DFT results

Q: What does r2SCAN+rVV10 give for the Ir6 cluster on a (101)-oriented α-cristobalite SiO₂ substrate with NH₂ at an areal density of 4.9 nm⁻² (lowest-energy structure found, unreacted with the surface) (remark: this method missed its lab check; may include a change of the surface itself; includes a change of depth between the clusters; rests on an intact structure that is metastable against reacting with the surface; the surface is metastable, as it has a lower form)?
A: The splitting energy into 4-atom + 2-atom adsorbed clusters is 3.68 eV.

Q: What does DFT-PBEsol give for a 6-atom Fe cluster on monolayer WS2 (lowest form found, unreacted with the surface) (remark: the same calculation in r2SCAN+rVV10 missed its lab check; rests on an intact structure that is metastable against reacting with the surface)?
A: The splitting energy into 4-atom + 2-atom adsorbed clusters is 2.43 eV and the splitting energy into 3-atom + 3-atom adsorbed clusters is 3.08 eV.